First-principles data

bare Pt(111), ordered monolayer of the amine C4H11N (R-NH2 → RNH2*, R = butyl), 5 molecules per nm², 1 per cell by optB88-vdW on rev-vdW-DF2 geometries (remark: not checked against measurements; noisy by about 0.05 eV) → Φ_bare 5.99 eV
Mo3Si (molybdenum silicide) (space group Pm-3n), random substitution of molybdenum by carbon, c = 6.2/100 per lattice site, or 8% relative to Mo sites only, static ions, directional average by LDA + Kubo-Greenwood on PBEsol geometries (remark: many defects may have changed form on relaxing) → electrical resistivity in the T → 0 limit 89.6 micro-ohm cm, ρ_res/c (c = defect concentration) 14 μΩ cm per % of sites
CH3CH(CH3)OH* dissociation to CH3C(CH3)OH* + H* on CO/Mo(110) with 10.7 CO species/nm², periodic surface cell of 1.12 square nanometres by rev-vdW-DF2 (remark: this method missed its lab check on clean surfaces' barriers; the barrier may be too high, as the path starts above the reactants' lowest state; the layer rearranges into a higher form than its reference, and a lower one may exist; the barrier may be too low, as DFT didn't follow the whole path) → reaction barrier measured from the adsorbed reactant 1.40 eV, energy of the activated complex relative to the reactant in the gas phase 1.16 eV
Sc_Al in γ-TiAl(110) (Al termination, depth 2.7 Å), 4-atom cell indexing by rev-vdW-DF2 (remark: this method missed its lab check on pure metals) → E_f(Sc_Al) with respect to solid Sc and Al 1.47 eV, ΔE_seg (this site minus the equivalent site at 5.5 Å depth) -0.05 eV
CHF3 on aminated m-HfO2(001) (3.8 bridging NH2 and 3.8 bridging OH per nm²), molecular adsorption, coverage 0.95 nm⁻² by r²SCAN+rVV10 (remark: the surface is metastable, as it has a lower form) → surface deformation energy 0.03 eV, adsorbate contribution to the deformation energy 0.02 eV, interaction energy of the strained adsorbate and surface in the distortion/interaction analysis -0.50 eV, adsorption energy contribution from nonlocal vdW correlation -0.20 eV, change in vibrational zero-point energy (ZPE) due to adsorption 0.02 eV, harmonic wavenumber of the highest-frequency adsorbate mode 3101 cm⁻¹
bixbyite In2O3 (space group Ia-3), Mn on In's site, C2-symmetric In site, charge +2, 2 unpaired electrons, no free-carrier scattering, 1e20 defects/cm³ by r²SCAN + T-matrix and Boltzmann transport (remark: this method missed its lab check on dopants that give free carriers; leaves out scattering by the defect's spin or reorientation; sensitive to a small gap between the defect's levels) → κ_L (300 K, defect mass perturbation only) 13.1 W/mK
α-Al2O3, defect pair of Ca on the Al site and Cl on the O site (Ca_Al–Cl_O), charge +1, spin 1/2, about C1 symmetry, nucleus: Al with 6 O at 1.78 to 2.22 Å, 2.22 Å from the atom with the most spin by HSE06 hybrid DFT (remark: the isotropic part lacks core polarization) → ²⁷Al Fermi contact coupling A_iso -22.2 MHz, ²⁷Al anisotropic hyperfine constant b (A∥ = a + 2b) 0.45 MHz
hydroxylated wurtzite ZnO(0001) surface with 5.6 OH per nm² in bridge sites, surface O atom (bonded to H and Zn, and to Al of the adsorbate; donating an H bond to O; 0.7 Å above the adsorbate-free surface's top heavy atom) beside reacted AlMe3 (split into C2H6Al (on O) and CH3 (on Zn)), 0.92 nm⁻² coverage by r²SCAN+rVV10 (remark: the slab has an unscreened polarization field; other products may be lower) → internuclear distance of the oxygen-hydrogen bond 0.99 angstrom, internuclear distance of the oxygen-zinc bond 1.98 angstrom, O–Al bond length to the adsorbate 1.79 angstrom, hydrogen-bond distance from the donated H to the O acceptor 1.72 angstrom
OH/H-terminated GaAs(110) surface, with one OH atop every topmost Ga and one H atop every topmost As, recoil ejection of AsH from the surface, COM kick to AsH along the outward normal, E_recoil = 8.669 eV, 3 As-Ga bonds to slab, group's As at depth 2.08 Å from topmost atom, A_cell = 1.35 nm², T = 0 K, one run by r²SCAN molecular dynamics → attractive force drawing AsH back to the surface after 120.49 fs 0.57 eV/Å, attractive force drawing AsH back to the surface after 151.02 fs 0.01 eV/Å, attractive force drawing AsH back to the surface after 182.52 fs 0.12 eV/Å
zircon (ZrSiO4), interstitial Ti atom (Ti_i) by HSE06 hybrid DFT → nearest-neighbor Ti-O distance (charge state +4) 1.73 angstrom, nearest-neighbor Ti-O distance (charge state +3) 1.96 angstrom, nearest-neighbor Ti-O distance (charge state +2) 2.03 angstrom, nearest-neighbor Ti-O distance (charge state +1) 2.06 angstrom, nearest-neighbor Ti-O distance (charge state 0) 2.05 angstrom, nearest-neighbor Ti-O distance (charge state -1) 2.02 angstrom
reaction Ru(C6H6)(chd)* → Ru(chd)* + C6H6* on Ru(0001) precovered with 7.5 CO per nm², 1.59 nm² cell, chd: 1,3-cyclohexadiene by r²SCAN+rVV10//rev-vdW-DF2 (remark: the same calculation in rev-vdW-DF2 missed its lab check on clean surfaces' barriers; the path may rise further; only an estimate, as no saddle converged) → reaction barrier measured from the adsorbed reactant 0.87 eV
reaction Ti(C6H6)2(g) + 4 SiH2I2(g) → TiSi2(s) + 2 C6H6(g) + 2 SiHI3(g) + 2 H2(g) + 2 HI(g) by CCSD(T) with measured sublimation enthalpies and rev-vdW-DF2's formation energy of the solid → reaction enthalpy at 298 K -0.77 eV
missing O atom near the interface of SiO2 with 4H-SiC(1-100), 4.4 Å from interface 1 in a-SiO2, coordinated by 2 Si by TASK (remark: one site in one model; shallow levels aren't counted) → stable charge state at the VBM of 4H-SiC 2 e, q at E_F = E_CBM (4H-SiC) 0.00 e
amorphous SiO2 surface at a coverage of 4.1 OH per nm², C atom (in C2H8NSi; bonded to 2 H, N and C) of the adsorbed product of the step O-SiH2(NEt2)* → O-SiH2(NHEt)* + CH2=CH2 (earlier: SiH2(NEt2)2 binds at O-H and loses NEt2 as HNEt2), 0.69 nm⁻² coverage by PBEsol ΔSCF on r²SCAN+rVV10 geometries (remark: its lab check passed, but had no case like this; one small patch, and a learned potential made the glass; the surface is metastable, as it has a lower form; the product may have lower forms) → C 1s core ionization energy (relative to the vacuum level of the surface with no adsorbate, calibrated using one experimental peak) 291.51 eV
GaN(0001) with Cl:Ga(top) = 3:4, ligand transfer Cl* + HCOOH → HCOO* + HCl, which hands HCOO to a top Ga atom (originally bonded to 3 N and 2 Cl), in-plane supercell area: 1.05 nm2 by r²SCAN+rVV10 (remark: not checked against measurements; other bonds change too; the polar slab has an unscreened field; the product has a lower form) → net reaction energy including product desorption, relative to the separated reactants 0.42 eV
Ge/Si(001)-2×1 with its top layer made of Ge and nothing else adsorbed, reaction CH2* → CH* + H* (decomposition of an adsorbed fragment; the group's H moves to a surface Ge atom that is three or more bonds from its site) bridging neighbouring atoms of two dimers in one row (Ge and Ge), computational cell spanning 2.36 nm^2 by r²SCAN+rVV10 (remark: the surface rearranged as it relaxed) → saddle-point distance R(H···Ge) of the bond formed in the reaction 1.67 angstrom, saddle-point distance R(C···H) of the bond broken in the reaction 2.10 angstrom, lower limit on ν_i of the TS imaginary mode 700 cm⁻¹